Calculated properties

Compound & Space group & Functional & E_f [eV per atom] \\
\hline
Au3V2Ta4C3 & C2/c, monoclinic & r²SCAN & -0.47 \\
Ta5Se8 & C2/m, monoclinic & r²SCAN & -0.86 \\
TiTlSbO6 & P312, trigonal & r²SCAN & -1.91 \\
InAg2LaF8 & P2/m, monoclinic & r²SCAN & -2.77 \\
C6H22N2O6P2 & P2_1/c, monoclinic & r2SCAN+rVV10 & -0.68 \\
Ti6Rh5Pd & Immm & r²SCAN & -0.74 \\
La3Pt4Al2 & C2/m & r²SCAN & -1.17 \\
CuAgZn6 & Pmm2 & r²SCAN & -0.05 \\
AgCs3F7 & P4/mbm, tetragonal & r²SCAN & -2.18 \\
Lu3Rh9Sn3Si2 & P-62m & r²SCAN & -0.94 \\
HfSm2S5 & Pnma, orthorhombic & r²SCAN & -2.20 \\
AgSr2Si3 & Fmmm, orthorhombic & r²SCAN & -0.53 \\